At the r2SCAN level, BaSr11Al4O16F4 (space group P422) (remark: without LO-TO splitting) shows a highest optical phonon frequency at Γ of 817 1/cm.

According to r2SCAN, AgMgF3 (space group R-3c) (remark: has imaginary modes; without LO-TO splitting) has a highest optical phonon frequency at Γ of 502 1/cm.